Simulation summary

a free film of θ (C2/m) Al2O3, with water at a chemical potential of -1.5 eV from a free molecule's energy at 0 K, from bulk and surface energies alone / PBEsol on r2SCAN+rVV10 geometries (remark: the same calculation in r2SCAN+rVV10 missed its lab check) / thickness below which it is more stable than the α (corundum, R-3c) phase (at that phase's density) 2.2 nm